First-principles data

formula  space group  case  functional  remark  result
Mo2Ga2C  P63/mmc  Si substituting for Ga, 1 in 16  hybrid DFT (HSE06)  doubtful  ΔE_sub 0.01 eV
L12 AgCu3  Pm-3m, cubic  point defect Ag_{Cu}^{0}, periodic cell with 32 atoms  r2SCAN+rVV10  -  electronic density of states near the Fermi level (within about 0.4 eV) 0.293 states/eV per atom